Within DD-RSH-CAM, the Sn_Ta defect in B-tantala (space group C2/c, #15) (remark: this charge state isn't settled) is found to have a displacement of Sn from the lattice site in charge state +1 of 0.17 Å.